Simulation summary

MgRuP2 [R3m, #160], at 2 GPa
functional: r2SCAN meta-GGA
density of electronic states g(E) within roughly 0.2 eV on either side of the Fermi level: 0.819 states/eV per atom
average vF: 3.522 10⁵ m/s

W3Ge2Si4 [Fmm2, #42], +2.4% uniaxial strain along [010]
functional: DFT (PBEsol)
remark: doubtful
density of electronic states g(E) within roughly 0.2 eV on either side of the Fermi level: 0.120 states/eV per atom

Au3Ag3Sn2 [Amm2], -3.6% biaxial strain in the (001) plane, other dimensions held
functional: DFT-LDA
remark: doubtful
density of electronic states g(E) within roughly 0.2 eV on either side of the Fermi level: 0.225 states/eV per atom
strain energy Es: 46.17 meV atom⁻¹

RuNiAl2 [P4/mmm], -3% biaxial strain in the (001) plane, other dimensions held
functional: DFT (PBEsol)
density of electronic states g(E) within roughly 0.2 eV on either side of the Fermi level: 0.334 states/eV per atom
average vF: 5.583 10⁵ m/s
strain energy Es: 34.04 meV atom⁻¹
⟨σ∥⟩ (tension positive): -15.36 GPa

WSnTe4 [P3m1, #156]
functional: DFT-LDA
density of electronic states g(E) within roughly 0.2 eV on either side of the Fermi level: 0.678 states/eV per atom

rock-salt ScP [Fm-3m], at 8 GPa
functional: rSCAN
density of electronic states g(E) within roughly 0.2 eV on either side of the Fermi level: 0.110 states/eV per atom

IrRhCu6 [P-6m2, #187]
functional: r²SCAN+SOC
density of electronic states g(E) within roughly 0.2 eV on either side of the Fermi level: 0.831 states/eV per atom

BaSrIrO4 [I4mm, #107], +3% shear strain between [100] and [001]
functional: revPBE
density of electronic states g(E) within roughly 0.2 eV on either side of the Fermi level: 0.531 states/eV per atom